DFT results

We ran HSE06 on a regular As-As bond with added O near the interface of Al2O3 on As-terminated In0.5Ga0.5As(001) (1.2 Å into the In0.5Ga0.5As from interface 1, the upper As-terminated (001) face of In0.5Ga0.5As against Al2O3) (remark: one site in one model; not checked against measurements) and found that its energy required to remove the O atom to a free neutral atom at fixed defect charge +2 is 5.03 eV, its energy required to remove the O atom to a free neutral atom at fixed defect charge +1 is 5.13 eV and its O binding energy Eb (free-atom reference, EF at the In₀.₅Ga₀.₅As VBM, positive = bound) is 4.95 eV.

We ran HISS on V_N + O near the SiO₂/GaN(11̄00) interface (d_int = 0.5 Å (in GaN, from interface #1)) (remark: one site in one model; the defect moves or rebonds away from this site; includes a wider rearrangement of the stack; not checked against measurements) and found that its O binding energy Eb (free-atom reference, EF at the GaN VBM, positive = bound) is 3.14 eV and its binding energy with respect to free atomic oxygen for a mid-gap Fermi level in GaN (positive means favourable) is 7.20 eV.